Computed values

the aqueous reaction HF + SiCl2(OH)2 → HCl + SiFCl(OH)2, undissociated molecules at 1 mol/L in pure water, no explicit solvent
functional: ωB97M-V/C-PCM//B3LYP-D4
remark: checked against only a few measurements
ΔG of reaction (25 °C): -48.2 kJ mol⁻¹

the gas-phase dissociative electron attachment e⁻ + ZrF(NH2) → ZrF + NH2⁻
functional: CCSD(T)//ωB97X-D3(BJ)
remark: not checked against measurements; a ground state's spin is unsure
thermochemical threshold E_th(0 K): 3.42 eV

zinc-blende GaP (F-43m), Cl on P's site, charge +2, no free-carrier scattering, 1e20 defects/cm³
functional: PBEsol (partly with r2SCAN force constants) + T-matrix and Boltzmann transport
remark: the same calculation in r2SCAN missed its lab check on dopants that give free carriers; the defect's scattering is probably a little low
lattice contribution to the thermal conductivity at 200 K: 50.1 W/(m·K)
lattice contribution to the thermal conductivity at 400 K: 27.9 W/(m·K)
lattice contribution to the thermal conductivity at 600 K: 19.9 W/(m·K)

the gas-phase dissociative electron attachment e⁻ + LaBr2 → LaBr⁻ + Br
functional: ωB97M-V//ωB97X-D3(BJ)
remark: not checked against measurements
thermochemical threshold E_th(0 K): 3.52 eV

otherwise clean Si(111)-2×2 with adatoms, reaction H* + H* → H2(g) (recombinative desorption) at an adatom and the nearest rest atom (Ge-H and Ge-H), 1.54 nm² cell
functional: RPBE//r2SCAN+rVV10
remark: not checked against measurements; includes a rearrangement after desorption
desorption energy of the volatile product: -0.54 eV

amorphous Si3N4 with surface densities of 4.3 NH2 and 4.3 NH per nm², reaction [C4H7O2]* + Hf(NMe2)4 → NMe2* + [C4H7O2]Hf(NMe2)3 (Hf(NMe2)4 = tetrakis(dimethylamido)hafnium) at a full inhibitor layer of butanoic acid (bound by nPrCOOH + NH2* → C4H7O2* + NH3; 4.3 per nm²), supercell area 1.16 nm², p_gas = 10 Pa
functional: transition-state theory on optB88-vdW//r2SCAN+rVV10
remark: not checked against measurements; from a constrained structure, not a true saddle; its edge-sharing tetrahedra may be unusually reactive; one patch of a glass that a learned potential made; the final products' energy is unknown; the slab has a lower form; with estimated vibrations
lg(r_net / s⁻¹) per site, competing pathways excluded, T = 150 °C: -54.0
lg(r_net / s⁻¹) per site, competing pathways excluded, T = 250 °C: -45.0
lg(r_net / s⁻¹) per site, competing pathways excluded, T = 350 °C: -38.8

gas-phase ion-pair formation e⁻ + SiCl(NMe2) → SiCl⁺ + NMe2⁻ + e⁻
functional: CCSD(T)//ωB97X-D3(BJ)
remark: not checked against measurements
thermochemical threshold E_th(0 K): 10.88 eV

gaseous InCl2(OSiMe3), name: dichloro(trimethylsiloxo)indium
functional: ωB97X-D3(BJ)
zero-point energy E_ZP: 3.213 eV

Cu grown pseudomorphically on Al(110), 2 ML film
functional: r2SCAN+rVV10
remark: two layers have merged into one denser, buckled layer
work function Φ: 4.62 eV
d_min(first layer–Al_sub): 2.48 angstrom
Bader charge per atom in the first layer: -0.40 e
absolute Hirshfeld spin moment per atom of the top layer: 0.00 Bohr magnetons
d-band center of the topmost atomic layer (E_F = 0): -2.85 eV

TbScO3 with the perovskite structure, stress-free Pnma crystal, a ≤ b ≤ c along the pseudocubic cell edges
functional: PBEsol on r2SCAN+rVV10 geometries
remark: not checked against measurements
average BEC of Tb along a: 4.02 e
average Born effective charge of Tb along the b axis: 4.02 e
average Born effective charge of Tb along the c axis: 3.48 e
average BEC of Sc along a: 4.09 e
average Born effective charge of Sc along the b axis: 4.09 e
average Born effective charge of Sc along the c axis: 3.92 e

Ti on W's site beside an adatom of H in free-standing monolayer 2H-WS2
functional: r2SCAN+rVV10
charge state with the lowest formation energy at midgap E_F: -1 e

quartz (silica) (No. 154), Os_Si, spin-polarized, total moment 1 μB at charge state +1 and 0 μB at charge state 0
functional: DFT-r2SCAN
remark: the spin is unsure; such values missed their lab check
Franck–Condon relaxation energy in charge state +1 after a vertical transition from charge state 0: 1.06 eV
Huang–Rhys factor in charge state +1, starting from the geometry of charge state 0: 35
effective harmonic phonon energy of the q = +1 potential energy curve in the +1/0 configuration coordinate diagram: 22 meV
Franck–Condon relaxation energy in charge state 0 after a vertical transition from charge state +1: 1.10 eV
Huang–Rhys factor in charge state 0, starting from the geometry of charge state +1: 30
effective harmonic phonon energy of the q = 0 potential energy curve in the +1/0 configuration coordinate diagram: 28 meV

cubic Dy2O3 (dysprosium oxide) (No. 206), Li_i, using elemental reference phases for the atomic chemical potentials
functional: rev-vdW-DF2 with HSE06 band edges
remark: a lower state may be missing; the guest's 4f shell is frozen; not checked against measurements
formation energy for E_F in the middle of the band gap: -0.91 eV
ground-state defect charge for E_F − E_V = E_g/2: 1 e

otherwise H-covered Si(001) with a (2×1) reconstruction, reaction SiH2Cl2(g) → SiH2Cl* + Cl* (dissociative adsorption) at the two atoms of one dimer (bare Si and bare Si), surface cell area 2.36 nm²
functional: transition-state theory on r2SCAN+rVV10
remark: this method missed its lab check on barriers
log10 of the number of barrier crossings per second per free site from the gas at 1 Torr, 400 °C: 3.2
log10 of the number of barrier crossings per second per free site from the gas at 1 Torr, 600 °C: 2.8
log10 of the number of barrier crossings per second per free site from the gas at 1 Torr, 800 °C: 2.6
log10 of the number of barrier crossings per second per free site from the gas at 1 Torr, 1000 °C: 2.5
log₁₀ of the first-order rate constant for reaction from the adsorbed state, in s⁻¹, at 400 °C: 11.5
log₁₀ of the first-order rate constant for reaction from the adsorbed state, in s⁻¹, at 600 °C: 11.6

an isolated pair of neutral Na and Zr atoms, lowest electronic state found, relative to the separate atoms
functional: scalar-relativistic LDA
remark: not checked against measurements
E_int at R = 0.2 Å: 8337.6 eV
E_int at R = 0.25 Å: 5193.5 eV
E_int at R = 0.3 Å: 3384.3 eV
E_int at R = 0.35 Å: 2307.6 eV
E_int at R = 0.4 Å: 1641.3 eV
E_int at R = 0.45 Å: 1207.6 eV

RuAl (Pm-3m), under a constant hydrostatic tension of 2 GPa, in tension along [111], other stresses relaxed, stress and strain counted from the hydrostatic state
functional: DFT-r2SCAN
remark: run without spin, though a magnetic state lies lower at the highest stress
ρv² of the slowest elastic wave at 10% elongation: 54.2 GPa
ρv² of the slowest elastic wave at 12.5% elongation: 38.4 GPa

amorphous In-Ga-Zn oxide (In:Ga:Zn = 4:2:3), O atom (bonded to 2 In, 1 Ga and 1 Zn at 1.85 to 2.21 Å), defect-free, quenched sample 5
functional: HSE06 on r2SCAN geometries
remark: such values missed their lab check; a learned potential made the glass
¹⁷O quadrupole coupling C_Q (eQV_zz/h): 2.58 MHz

OH-terminated a-MoO3 (4.1 OH/nm²) as a model for molybdenum native oxide, reaction OH* + EtOH → OEt* + H2O (EtOH = ethanol), 1.46 nm² surface unit cell
functional: HSE06-D3(BJ)//r2SCAN+rVV10
remark: r2SCAN+rVV10 missed its lab check on barriers; one patch of a glass that a learned potential made
reaction barrier from the adsorbed state: 0.91 eV
saddle-point energy relative to the isolated reactants: -0.15 eV

OH-terminated m-HfO2(-111) (terminal OH: 2.3 nm⁻², bridging OH: 2.3 nm⁻²), O atom (bonded to C, and to Hf of the surface) of intact adsorbed hexafluoroacetylacetone (enol), θ = 0.76 nm⁻²
functional: PBEsol ΔSCF on r2SCAN+rVV10 geometries
remark: not checked against measurements; at best metastable, as a reacted form is lower; a bond of the surface opens
core-level O 1s binding-energy shift (relative to O bonded to C in gaseous Hhfac): -2.11 eV

GaN (gallium nitride), Va_N–Va_Ga pair, charge +2, spin 1, about Cs symmetry, nucleus: Ga with 4 N at 1.93 to 1.94 Å, 1.93 Å from the atom with the most spin, mean of 2 alike
functional: r2SCAN on HSE06 geometries
N↑ − N↓ in the atom's Voronoi cell: -0.002 electrons

dissociative electron attachment to gas-phase IrO2H yielding O⁻ and Ir(O)H
functional: PBE0-D3(BJ)//ωB97X-D3(BJ)
remark: not checked against measurements
thermochemical threshold E_th(0 K): 4.33 eV

amorphous In-Ga-Zn oxide (In:Ga:Zn = 1:3:6), Zn atom (bonded to 3 O; to 4 O without the defect; 2.12 Å from the defect) at an O vacancy (charge 0; the missing O was bonded to 2 Ga and 2 Zn; nearest metals Ga at 1.4 Å, Ga at 1.6 Å, Zn at 2.1 Å, Zn at 2.5 Å and Zn at 3.3 Å)
functional: LAK on r2SCAN geometries
remark: such values missed their lab check; a learned potential made the glass
QCC C_Q for Zn-67: 35.8 MHz

vacant N site near the interface of Si3N4 on both polar faces of Al0.25Ga0.75N, 2.3 Å inside the a-Si3N4 layer, measured from interface 2 with the N-face (000-1) of Al0.25Ga0.75N, site bonded to 3 Si atoms
functional: TASK
remark: one site in one model; a nearby site is lower; a lower state of another sort isn't counted; the defect moves or rebonds away from this site; not converged with the cell's size; the same calculation in HSE06 missed its lab check
effective correlation energy U_eff at charge state 0: -0.71 eV
effective correlation energy U_eff at charge state -1: 3.28 eV

[Fe(CN)2(H2O)4](aq) + CN⁻(aq) ⇌ [Fe(CN)3(H2O)3]⁻(aq) + H2O, ligand, in any protonation state: cyanide
functional: ωB97M-V/C-PCM//B3LYP-D4 with no outer waters
remark: the same calculation in ωB97M-V/SMD missed its lab check; a species may have a lower form
log10 of the stability constant at 25 °C: 4.9